Simulation summary

With HSE06 (relaxed in HSE06), we obtain for the chlorine-on-oxygen substitutional defect in InGaZnO4 (amorphous, low density, 4.75 g/cm³) (remark: a learned potential made the glass; not checked against measurements; the sites that gave a value needn't be typical) a standard deviation over sites of the reaction energy of filling the O vacancy (from ½Cl2, charge 0 when empty and +1 when filled, Fermi level at the conduction band minimum) of 0.39 eV and a standard deviation over sites of the reaction energy of filling the O vacancy (from ½Cl2, charge +2 when empty and +1 when filled, Fermi level at the conduction band minimum) of 0.84 eV. Calculations on the Cl dopant at the O site of amorphous In-Zn-O with cation ratio In:Zn = 2:1 with HISS (remark: a learned potential made the glass; not checked against measurements; the sites that gave a value needn't be typical) yield a standard deviation over sites of the reaction energy of filling the O vacancy (from ½Cl2, charge 0 when empty and +1 when filled, Fermi level at the conduction band minimum) of 0.38 eV. Calculations on F on O's site in amorphous In-Ga-Zn oxide (In:Ga:Zn = 1:2:1) with HSE06 (relaxed in HSE06) (remark: a learned potential made the glass; not checked against measurements; the sites that gave a value needn't be typical) yield a standard deviation over sites of the reaction energy of filling the O vacancy (from ½F2, charge 0 when empty and +1 when filled, Fermi level at the conduction band minimum) of 0.42 eV and a standard deviation over sites of the reaction energy of filling the O vacancy (from ½F2, charge +2 when empty and +1 when filled, Fermi level at the conduction band minimum) of 0.44 eV. With HSE06 hybrid DFT, we obtain for F on O's site in amorphous In-Zn oxide (In:Zn = 1:3) (remark: a learned potential made the glass; not checked against measurements; the sites that gave a value needn't be typical) a standard deviation over sites of the reaction energy of filling the O vacancy (from ½F2, charge 0 when empty and +1 when filled, Fermi level at the conduction band minimum) of 0.36 eV and a standard deviation over sites of the reaction energy of filling the O vacancy (from ½F2, charge +2 when empty and +1 when filled, Fermi level at the conduction band minimum) of 0.42 eV.